Simulation summary

| formula | symmetry | functional | volume [Å³ per atom] |
|---|---|---|---|
| monoclinic AlZnCu4 | No. 12 | r2SCAN+D3(BJ) | 11.9 |
| orthorhombic ordered In0.5Sc0.5N | No. 26 | PET-OMat-S (machine-learned potential) | 15.3 |
| Mg2Zr2PdPt3 | Imm2 | hybrid DFT (HSE06) | 17.8 |
| Sr2In3GaS8 | P222 | PET-MAD-S 1.6 (machine-learned potential) | 25.7 |
| tetragonal Ni4Mg2C | No. 141 | MACE-MPA-0 (machine-learned potential) | 11.9 |
| monoclinic Sc4SbTe4 | No. 12 | DFT (PBEsol) | 26.6 |
| monoclinic SnZnY2N4 | No. 6 | PET-OMat-S+D3(BJ) (machine-learned potential) | 15.6 |
| monoclinic In8N4P2SbAs | No. 8 | DFT (PBEsol) | 21.2 |